DFT results

We ran r²SCAN+rVV10 on the (10-3) facet of RbLa4InTe4 in P2/m and found that its γ_surf is 0.59 J/m².